- Rh4GaGeAs2 in P1, (1-10) surface: r2SCAN meta-GGA (remark: on the second side of (1−10), next to Rh) energy barrier for H₂ dissociation from the molecularly adsorbed state (r²SCAN) 0.17 eV, final-state energy for H₂ dissociation onto adjacent sites (r2SCAN) -0.34 eV, r2SCAN transition-state energy for H₂ dissociation -0.27 eV
- Rh₄Te₄Zr₃ in I-42m, (100) facet: r2SCAN meta-GGA (remark: on (100), next to Rh) energy barrier for H₂ dissociation from the molecularly adsorbed state (r²SCAN) 0.00 eV, r2SCAN transition-state energy for H₂ dissociation -0.80 eV, final-state energy for H₂ dissociation onto adjacent sites (r2SCAN) -0.98 eV
- AuBi₂La₂Pt in P-3m1, (01-14) facet: r2SCAN meta-GGA (remark: on (01−14), next to La and Pt) energy barrier for H₂ dissociation from the molecularly adsorbed state (r²SCAN) 0.00 eV, r2SCAN transition-state energy for H₂ dissociation -0.12 eV
- OsP₄Ru₃ in Pm, (011) facet: r2SCAN meta-GGA (remark: on the first side of (011), next to Os) energy barrier for H₂ dissociation from the molecularly adsorbed state (r²SCAN) 0.00 eV, r2SCAN transition-state energy for H₂ dissociation -0.39 eV, final-state energy for H₂ dissociation onto adjacent sites (r2SCAN) -0.41 eV
- half-Heusler PtSnZr, (110) facet: r2SCAN meta-GGA (remark: on (110), next to Zr) energy barrier for H₂ dissociation from the molecularly adsorbed state (r²SCAN) 0.04 eV, r2SCAN transition-state energy for H₂ dissociation -0.55 eV
- SeSiZr in Pnma, (101) facet: r2SCAN meta-GGA (remark: on (101), next to Si and Zr) energy barrier for H₂ dissociation from the molecularly adsorbed state (r²SCAN) 0.07 eV, final-state energy for H₂ dissociation onto adjacent sites (r2SCAN) -0.21 eV, r2SCAN transition-state energy for H₂ dissociation -0.11 eV
- CaNiGe2 in Cmcm, (131) surface: r2SCAN meta-GGA (remark: on (131), next to Ni) energy barrier for H₂ dissociation from the molecularly adsorbed state (r²SCAN) 0.20 eV, r2SCAN transition-state energy for H₂ dissociation -0.21 eV, final-state energy for H₂ dissociation onto adjacent sites (r2SCAN) -0.36 eV
- GaGeNb in Fdd2, (110) facet: r2SCAN meta-GGA (remark: on (110), next to Nb) energy barrier for H₂ dissociation from the molecularly adsorbed state (r²SCAN) 0.24 eV, r2SCAN transition-state energy for H₂ dissociation -0.21 eV
- Nb₄S₄Ta in R3m, (10-11) facet: r2SCAN meta-GGA (remark: on the first side of (10−11), next to Nb) energy barrier for H₂ dissociation from the molecularly adsorbed state (r²SCAN) 0.02 eV, r2SCAN transition-state energy for H₂ dissociation -0.45 eV
- ilmenite-type O₃SiZn in R-3, (0001) facet: r2SCAN meta-GGA (remark: on (0001), next to O and Zn) energy barrier for H₂ dissociation from the molecularly adsorbed state (r²SCAN) 0.76 eV, r2SCAN E_act for surface dissociation of H₂ (gas-phase initial state) 0.63 eV, final-state energy for H₂ dissociation onto adjacent sites (r2SCAN) 0.01 eV, r2SCAN transition-state energy for H₂ dissociation 0.63 eV
- N₃Sr₂Ta in Cmcm, (110) facet: r2SCAN meta-GGA (remark: on (110), next to N and Sr) energy barrier for H₂ dissociation from the molecularly adsorbed state (r²SCAN) 0.14 eV, r2SCAN transition-state energy for H₂ dissociation -0.08 eV
- Cu₅GeNiSn in Pm, (100) facet: r2SCAN meta-GGA (remark: on the CuGe side of (100), next to Cu and Ni) energy barrier for H₂ dissociation from the molecularly adsorbed state (r²SCAN) 0.00 eV, final-state energy for H₂ dissociation onto adjacent sites (r2SCAN) -0.40 eV
- Co₃CuGa₄ in R3, (10-11) facet: r2SCAN meta-GGA (remark: on the CoGa side of (10−11), next to Co) energy barrier for H₂ dissociation from the molecularly adsorbed state (r²SCAN) 0.15 eV, final-state energy for H₂ dissociation onto adjacent sites (r2SCAN) -0.44 eV, r2SCAN transition-state energy for H₂ dissociation -0.40 eV
- Mo₂N₆Nb₅Pd₂ in R3m, (0001) facet: r2SCAN meta-GGA (remark: on (0001), next to Pd) energy barrier for H₂ dissociation from the molecularly adsorbed state (r²SCAN) 0.16 eV, r2SCAN transition-state energy for H₂ dissociation -0.15 eV, final-state energy for H₂ dissociation onto adjacent sites (r2SCAN) -0.78 eV
- ZnTiN2 in Pna21, (100) surface: r2SCAN meta-GGA (remark: on (100), next to N and Ti) energy barrier for H₂ dissociation from the molecularly adsorbed state (r²SCAN) 0.21 eV, r2SCAN transition-state energy for H₂ dissociation -0.17 eV, final-state energy for H₂ dissociation onto adjacent sites (r2SCAN) -1.09 eV
- RhSiTe in P21/c, (100) surface: r2SCAN meta-GGA (remark: on (100), next to Rh) energy barrier for H₂ dissociation from the molecularly adsorbed state (r²SCAN) 0.18 eV, final-state energy for H₂ dissociation onto adjacent sites (r2SCAN) -0.08 eV, r2SCAN transition-state energy for H₂ dissociation -0.05 eV